formula & system & theory & remark & result \\
\hline
amorphous MoO3 with 4.1 OH per nm² (a model of molybdenum's native oxide) & reaction Ru(tmm)(CO)3 → Ru(tmm)(CO)2* + CO (Ru(tmm)(CO)3 = tricarbonyl(trimethylenemethane)ruthenium) at a full inhibitor layer of acetic acid (bound by AcOH + OH* → C2H3O2* + H2O; 4.1 per nm²), 1.46 nm² cell, gas at 10 Pa & transition-state theory on r²SCAN+rVV10 & not checked against measurements; a structure isn't fully relaxed; from a constrained structure, not a true saddle; one patch of a glass that a learned potential made; the reference layer relaxed to a lower form; with estimated vibrations & lg(r$_{net}$ / s⁻¹) per site, competing pathways excluded, T = 250 °C -11.8; lg(r$_{net}$ / s⁻¹) per site, competing pathways excluded, T = 350 °C -9.8 \\
β-Si$_{3}$N$_{4}$(0001) surface terminated with 6.0 OH nm⁻² and 6.0 NH nm⁻² & reaction Mo(PhEt)2 → Mo(PhEt)* + PhEt (Mo(PhEt)2 = bis(ethylbenzene)molybdenum), 1.50 nm² cell, gas at 10 Pa & transition-state theory on rev-vdW-DF2//r²SCAN+rVV10 & this method missed its lab check on sticking probabilities; a higher saddle may lie on the way; a lower path may exist; an upper limit; the final products' energy is unknown; the product isn't quite the equation's; the slab has a lower form; with estimated vibrations & lg(r$_{net}$ / s⁻¹) per site, competing pathways excluded, T = 150 °C -19.8; lg(r$_{net}$ / s⁻¹) per site, competing pathways excluded, T = 250 °C -16.3; lg(r$_{net}$ / s⁻¹) per site, competing pathways excluded, T = 350 °C -13.9; lg(r$_{net}$ / s⁻¹) per site, competing pathways excluded, T = 450 °C -12.2 \\
bare TiN(100) & reaction [C4H9S]* + InMe3 → Me* + [C4H9S]InMe2 (InMe3 = trimethylindium) at a full inhibitor layer of butanethiol (bound by BuSH → C4H9S* + ½ H2; 5.6 per nm²), less one molecule per cell,, 1.78 nm² cell, gas at 10 Pa & transition-state theory on rev-vdW-DF2//r²SCAN+rVV10 & not checked against measurements; from a constrained structure, not a true saddle; in the adsorbed product the ligand only bridges to the surface; its electronic state is in doubt; the products lie above the transition state; the reference layer relaxed to a lower form; the separated products may be too high; the top may be a constrained point on the way into the layer; with estimated vibrations & lg(r$_{net}$ / s⁻¹) per site, competing pathways excluded, T = 150 °C -8.6; lg(r$_{net}$ / s⁻¹) per site, competing pathways excluded, T = 250 °C -5.8; lg(r$_{net}$ / s⁻¹) per site, competing pathways excluded, T = 350 °C -4.1 \\
a-HfO$_{2}$ with a surface OH coverage of 6.7 per nm² & reaction [C6H5O3P]H* + HfCl4 → [C6H5O3P]HfCl3* + HCl at a full inhibitor layer of phenylphosphonic acid (bound by PhPO3H2 + OH* → PC6H5O3* + H* + H2O; 3.3 per nm²), less one molecule per cell,, 1.19 nm² cell, gas at 10 Pa & transition-state theory on ωB97M-V//r²SCAN+rVV10 & not checked against measurements; one patch of a glass that a learned potential made; with estimated vibrations & lg(r$_{net}$ / s⁻¹) per site, competing pathways excluded, T = 150 °C 3.8; lg(r$_{net}$ / s⁻¹) per site, competing pathways excluded, T = 250 °C 4.1; lg(r$_{net}$ / s⁻¹) per site, competing pathways excluded, T = 350 °C 4.1 \\
pristine Mo(110) & reaction [C6H17N2Si]* + Mo(PhEt)2 → [C6H17N2Si]Mo(PhEt)* + PhEt (Mo(PhEt)2 = bis(ethylbenzene)molybdenum) at a full inhibitor layer of bis(dimethylamino)dimethylsilane (bound by SiMe2(NMe2)2 → SiC6H17N2* + ½ H2; 2.0 per nm²), 1.54 nm² cell, gas at 10 Pa & transition-state theory on r²SCAN+rVV10 & not checked against measurements; a structure isn't fully relaxed; an unconfirmed saddle; with estimated vibrations & lg(r$_{net}$ / s⁻¹) per site, competing pathways excluded, T = 150 °C -23.7; lg(r$_{net}$ / s⁻¹) per site, competing pathways excluded, T = 250 °C -18.4; lg(r$_{net}$ / s⁻¹) per site, competing pathways excluded, T = 350 °C -14.8 \\
pristine Ru(0001) & reaction Ru(EtCp)2 → C14H17Ru* + H* (by C-H scission; Ru(EtCp)2 = bis(ethylcyclopentadienyl)ruthenium) at a full inhibitor layer of 1,3-diisopropylimidazol-2-ylidene (bound by IiPr → C9H15N2* + ½ H2; 1.9 per nm²), 1.57 nm² cell, gas at 10 Pa & transition-state theory on r²SCAN+rVV10 & not checked against measurements; assumes that the H is carried off; with estimated vibrations & lg(r$_{net}$ / s⁻¹) per site, competing pathways excluded, T = 150 °C -5.4; lg(r$_{net}$ / s⁻¹) per site, competing pathways excluded, T = 250 °C -4.7; lg(r$_{net}$ / s⁻¹) per site, competing pathways excluded, T = 350 °C -4.1 \\
Si(100)-(2×1), with one NH2 and one H on each dimer, and every NH2 on the same side of the row & reaction N-H* + HfCl4 → N-HfCl3* + HCl at a full inhibitor layer of butanethiol (bound by BuSH + NH2* → C4H9S* + NH3; 3.4 per nm²), less one molecule per cell,, 1.18 nm² cell, gas at 10 Pa & transition-state theory on rev-vdW-DF2//r²SCAN+rVV10 & not checked against measurements; from a constrained structure, not a true saddle; with estimated vibrations & lg(r$_{net}$ / s⁻¹) per site, competing pathways excluded, T = 150 °C -3.4; lg(r$_{net}$ / s⁻¹) per site, competing pathways excluded, T = 250 °C -2.1; lg(r$_{net}$ / s⁻¹) per site, competing pathways excluded, T = 350 °C -1.7 \\
pristine Cu(111) & reaction [C4H2S]H* + RuO4 → [C4H2S]ORuO2(OH)* at a full inhibitor layer of thiophene (bound by thiophene → C4H3S* + ½ H2; 4.7 per nm²), 1.48 nm² cell, gas at 10 Pa & transition-state theory on r²SCAN+rVV10 & not checked against measurements; the adsorbed precursor is ionized, so this holds only at about one per cell; with estimated vibrations & lg(r$_{net}$ / s⁻¹) per site, competing pathways excluded, T = 150 °C 3.3; lg(r$_{net}$ / s⁻¹) per site, competing pathways excluded, T = 250 °C 2.8; lg(r$_{net}$ / s⁻¹) per site, competing pathways excluded, T = 350 °C 2.4 \\